formula; symmetry; functional; remark; result
Ge2O7SrV; C2, no. 5; r2SCAN+U; -; mean spins with what they induce (V) 1 μB
Fe4P4Sc3; Immm, no. 71; r²SCAN; With all its spins parallel, the crystal lies 28 meV per spin above this order in r2SCAN, which is far more than in the model. So its spins don't follow the model, and none of these values can be relied on; mean spins with what they induce (Fe) 2.04 μB
chromic oxide; R-3c, no. 167; r²SCAN; -; mean spins with what they induce (Cr) 2.85 μB
MnO5S; C2/c, no. 15; r2SCAN+U; -; mean spins with what they induce (Mn) 3 μB